Calculated properties

formula	symmetry	case	functional	remark	electron-wind coefficient K = Z*_wind ρ for current along the jump (negative for a push along the electron flow) [μΩ cm]
Ru	P63/mmc	vacancy-mediated jump of one Ta solute atom into an adjacent vacant Ru site, jump distance 2.64 Å, fractional displacement (0.33, 0.67, 0.5)	RPBE + a wind-force scattering model	the same calculation in r2SCAN missed its lab check; its sign is often wrong in transition metals	113